Calculated properties

| crystal | space group | system | theory | calculated minimum direct band gap [eV] |
|---|---|---|---|---|
| (110)-oriented tetragonal Rb2BrI surface | P4/mmm, No. 123 | 10.6 Å thin film | HSE06@PBE | 5.018 |
| (11-20)-oriented rhombohedral MgInAlO4 surface | R3m, No. 160 | 8.3 Å thin film | PBE0 | 4.012 |
| cubic barium chloride | - | - | HSEsol | 6.790 |
| (10-10)-oriented trigonal Ga5AlN6 surface | P31m, No. 157 | 9.6 Å thin film | PBE | 1.901 |